First-principles data

| Crystal | Space group | System | Method | Mean distance to the closest neighbouring atom [Å] | Slab thickness between the outermost nuclei [Å] | Minimum interatomic distance [Å] |
|---|---|---|---|---|---|---|
| ordered Mg0.25Zn0.75O (100) | Imm2 | 8.6 Å film | GGA-PBEsol | 1.944 | 6.997 | 1.877 |
| Ba2Ag2CS (11-20) | P-6m2 | 4.3 Å film | GGA-PBEsol | 2.343 | 3.205 | 1.964 |
| C54 titanium digermanide (100) | Fddd | 5.1 Å film | GGA-PBE | 2.446 | 3.055 | 2.370 |
| CSi3 (11-20) | R3m | 6.8 Å film | GGA-PBEsol | 1.982 | 6.449 | 1.827 |
| PtTe (11-20) | R-3m | 6.0 Å film | GGA-PBEsol | 2.577 | 4.670 | 2.554 |
| tetragonal lanthanum carbide (001) | - | 6.5 Å film | GGA-PBEsol | 1.691 | 4.445 | 1.296 |
| magnesium metasilicate (100) | C2/m | 10.3 Å film | GGA-PBEsol | 1.773 | 9.223 | 1.623 |
| FeSi-type RuSi | P213 | (001) surface, 9.4 Å film | GGA-PBEsol | 2.406 | 7.761 | 2.385 |
| Si2CGe (11-20) | P3m1 | 6.8 Å film | GGA-PBEsol | 1.990 | 6.762 | 1.820 |
| Fe2Pt3Ni (001) | P2/m | 13.2 Å film | GGA-PBE | 2.641 | 10.93 | 2.621 |
| SrCu2O3 | Cmmm | (100) surface, 5.9 Å film | r²SCAN | 2.003 | 4.012 | 1.859 |
| CsTlClBr (110) | P4mm | 3.4 Å film | GGA-PBE | 3.127 | 0.000 | 2.790 |
| BiSbSe3 (100) | Pnma | 17.4 Å film | GGA-PBE | 2.722 | 18.36 | 2.591 |
| SrPbF4 | R-3m | (11-20) surface, 6.2 Å film | GGA-PBEsol | 2.439 | 3.982 | 2.401 |
| ordered Cd0.4Zn0.6Se0.4Te0.6 (11-20) | R3m | 6.6 Å film | GGA-PBE | 2.577 | 5.191 | 2.410 |
| TiTaSi2 (11-20) | P-6m2 | 7.3 Å film | GGA-PBEsol | 2.581 | 5.615 | 2.544 |
| ordered Zr0.5Ti0.5Si (100) | Pmn21 | 3.7 Å film | GGA-PBEsol | 2.504 | 2.087 | 2.391 |
| ordered Ta0.5Nb0.5As0.5P0.5 (010) | Imm2 | 6.8 Å film | GGA-PBEsol | 2.498 | 5.577 | 2.462 |
| InAl2BP4 | P3m1 | (11-20) surface, 3.8 Å film | r²SCAN | 2.166 | 2.741 | 1.886 |
| NbPS (001) | Immm | 5.9 Å film | GGA-PBEsol | 2.420 | 4.709 | 2.217 |
| dicadmium stannate (010) | Pbam | 10.0 Å film | GGA-PBEsol | 2.101 | 8.632 | 2.041 |
| MnP-type palladium monogermanide (010) | Pnma | 5.4 Å film | GGA-PBEsol | 2.455 | 3.398 | 2.451 |
| Cu3In2AlO6 (100) | C2/m | 7.1 Å film | GGA-PBE | 1.867 | 6.468 | 1.809 |
| monoclinic zinc tungsten oxide (001) | - | 5.0 Å film | GGA-PBE | 1.816 | 4.267 | 1.796 |